Calculated properties

When the neutral point defect Vac_{Rb} (7-fold site) in F6 Rb3 Rh1 (P-1, No. 2) (supercell of 30 atoms) is calculated with DFT (PBEsol), the calculated widest gap near the Fermi level is 2.131 eV and the calculated gap between filled and empty levels is 0.000 eV.